compound  symmetry  system  method  remark  isotropic ¹¹⁵In hyperfine coupling a [MHz]  axial ¹¹⁵In hyperfine coupling b (A∥ = a + 2b) [MHz]
zinc-blende InP  F-43m  N on P's site next to interstitial H, charge 0, spin 1/2, about C3v symmetry, nucleus: In with 4 P at 2.55 to 2.56 Å, 4.07 Å from the atom with the most spin, mean of 3 alike  HSE06 hybrid DFT  the isotropic part lacks core polarization  160  6.87
bixbyite In2O3  Ia-3  titanium–oxygen complex (Ti(In)–O(i)), charge +2, spin 1/2, on the In site with 6 O at a mean 2.19 Å, about C1 symmetry, nucleus: In with 6 O at 2.10 to 2.31 Å, 4.52 Å from the atom with the most spin  DD-PBE0 on HSE06 geometries  the isotropic part lacks core polarization  -11.1  -0.12